## Ta2CrIr in P4/mmm, -2.4% biaxial strain in the (001) plane
LAK results
density of electronic states g(E) within roughly 0.2 eV on either side of the Fermi level: 0.657 states/eV per atom
mean magnitude of the group velocity on the Fermi surface: 3.685 10⁵ m/s
E_strain: 16.99 meV/atom
average in-plane stress (tensile positive): -6.304 GPa